DFT results

compound	space group	functional	result
orthorhombic RbScCl4	Pbcn	r2SCAN+rVV10	4p orbital population per Rb atom (occupied states) 6.0; occupied Rb 4p band center relative to the valence band maximum -8.15 eV; 3d orbital population per Sc atom (occupied states) 1.5; 3p orbital population per Cl atom (occupied states) 5.5; occupied Cl 3p band center relative to the valence band maximum -1.15 eV
monoclinic Cu3Ag	P21/m	r2SCAN meta-GGA	bulk resistivity times mean free path along the axis where the product is largest 8.56 ×10⁻¹⁶ Ω m²